DFT-LDA run on Cu1 Ge2 La1 Ni1 (P4/nmm, no. 129), (100) surface plane, 4.2 Å thick layer finished: workfunction = 3.2 eV
hybrid DFT (HSE06) run on Ba2 La1 Nb1 O6 (C2/m, no. 12), iridium atom occupying a niobium lattice site, 1 of 4 replaced (remark: doubtful: two programs disagree under PBEsol) finished: maximum local spin moment = 1.046 Bohr magnetons
WC run on BaCu2P4 (Fddd), As substituting for P, 1 in 24 finished: density of states N(E) averaged over approximately EF ± 0.4 eV = 0.180 states/eV per atom
PBEsol+DMFT run on M-yttrium orthotantalate, palladium atom occupying an yttrium lattice site, 1 of 4 replaced finished: largest persistent d-electron local moment in the paramagnet = 0.799 Bohr magnetons, largest instantaneous d-electron local moment = 1.203 Bohr magnetons
LDA (VWN) run on In2 Sc1 Zn1, (001) film, film thickness ca. 7 Å, {0001} surface in the underlying hexagonal setting (remark: doubtful) finished: density of states N(E) averaged over approximately EF ± 0.2 eV = 0.695 states/eV per atom
hybrid DFT (HSE06) run on Pd9NiSn2 (P4/mmm), Al substituting for Sn, 1 in 4 (remark: doubtful: the cells may be in different spin or electronic states, so their differences needn't come from the stated change) finished: total spin magnetic moment of the cell = 4.302 Bohr magnetons
hybrid DFT (HSE06) run on Al2 Ir2 Ni1 Ru3, (110) film, ~8 Å thick, indexed on the ordered crystal's axes, outermost Al replaced by Ga finished: density of states N(E) averaged over approximately EF ± 0.2 eV = 0.736 states/eV per atom
DFT (PBEsol) run on D024 TiPd3 (P6_3/mmc, no. 194), gold atom occupying a palladium lattice site (site 1 of 2), 1 of 36 replaced finished: density of states N(E) averaged over approximately EF ± 0.4 eV = 0.541 states/eV per atom
DFT (PBEsol) run on O6 Sr2 Ta1 Zr1 (Fm-3m, no. 225) finished: density of states N(E) averaged over approximately EF ± 0.4 eV = 0.183 states/eV per atom, Hill shear modulus = 82.52 GPa, VRH Young's modulus = 214.7 GPa, elastic constant C11 = 373.5 GPa, elastic constant C12 = 82.71 GPa, elastic constant C44 = 55.41 GPa
r2SCAN+rVV10 run on Co1 Ru5 Ta2 (P4/mmm, no. 123), neutral vacant ruthenium site (next to 8 Ru and 4 Ta), supercell of 32 atoms finished: density of states N(E) averaged over approximately EF ± 0.4 eV = 1.057 states/eV per atom
DFT (PBEsol) run on Br3 Ca3 P1 (Pm-3m, no. 221) finished: enthalpy of formation = -1.9 eV atom⁻¹
rVV10 run on Pd1 Pt1 Zn4, (100) film, ~8 Å thick, indexed on the ordered crystal's axes, outermost Zn replaced by Cd finished: workfunction = 4.0 eV
hybrid DFT (HSE06) run on Ca2 Mg1 O3 (P-3m1, no. 164), (11-20) surface plane, 4.9 Å thick layer finished: calculated bandgap energy = 2.8 eV
hybrid DFT (HSE06) run on Cd5Hg2Te7 (Cm), neutral Hg vacancy (site 1 of 2), 42-atom cell finished: calculated occupied-unoccupied gap = 0.000 eV
MACE-MPA-0 (machine-learned potential) run on Ag5BiTe6 (C2/m) finished: lowest ω_opt(Γ) (< 0 if imaginary) = 15.27 cm-1
Stillinger-Weber (force field) run on Hg1 Te5 Zn4 (I-4m2, no. 119) (remark: without LO-TO splitting) finished: highest optical phonon frequency at Γ = 276 cm-1